Calculated properties

RPBE on rescaled r²SCAN geometries predicts that a free-standing 0.72 nm thick (0001) film of TaN in P-6m2 (5 atomic layers, both faces Ta-terminated, with 6.7 O atoms/nm² adsorbed in an ordered layer on the top face) (remark: this method missed its lab check on elements' work functions) has an electron work function W, mean of the top and bottom sides of 5.00 eV. r²SCAN on r²SCAN+rVV10 geometries gives one NO molecule in a-SiOC (9 at.% C, H-free, Si42C10O64 supercell) (lowest-energy interstitial site of one cell, centre 3.04 Å from the nearest pristine host atom, shortest contact with the host N···O 2.99 Å) (remark: not checked against measurements; the glass is a bond-switching model; the search can miss sites where the gas takes an electron or reacts) a solution energy E_sol (gas-phase reference, negative = bound) of -0.14 eV. LAK on r²SCAN geometries predicts that an H atom (neighbours In at 2.03 Å (which has 5 O), In at 2.12 Å (5 O); nearest O at 2.20 and 2.54 Å) with the most spin in its sphere at interstitial H (charge 0; as H on metal; nearest metals In at 2.0 Å, In at 2.1 Å, Zn at 3.1 Å, In at 3.2 Å and In at 3.5 Å) in amorphous indium zinc oxide with an atomic In:Zn ratio of 5:1 (remark: a learned potential made the glass; the structure isn't a minimum in HSE06; this form is never the stable one in HSE06) has a s-projected atomic spin population (PAW sphere) of 0.214 electrons. r²SCAN+rVV10 gives a free-standing (110) film of 10 cation layers cut from polar orthorhombic (Pca21) Hf0.5Zr0.5O2 (polar axis c, Hf and Zr in alternate planes, bare) (remark: not checked against measurements; the k-mesh can miss a band edge) an ionization energy averaged over both surfaces of 5.83 eV, an E_ea averaged over the two sides of 1.82 eV and a theoretical E_gap (counting any surface states) of 4.01 eV.